Compound & Symmetry & System & Functional & Remark & Result \\
\hline
rhombohedral YLaSb2 & R-3m & - & DFT-PBEsol & - & density of states within about 0.2 eV of the Fermi level 0.157 states/eV per atom; mean Fermi velocity 6.067 10⁵ m/s \\
tetragonal Zr2N(0 0 1) slab & P42/mnm & t_film = 8.2 Å & DFT (r2SCAN) & doubtful: it includes the strain energy of another functional's geometry & surface energy 2.38 J/m² \\
tetragonal NiCoV2Si2 & P-4m2 & - & DFT (r2SCAN) & - & largest spin moment on one atom 0.552 μB \\
rock-salt PbSe & Fm-3m & (110) surface, 13.2 Å film & DFT-PBE & - & mean distance to the nearest neighbour 2.906 Å; distance between the film's outermost nuclei 11.01 Å; shortest distance between two atoms 2.886 Å \\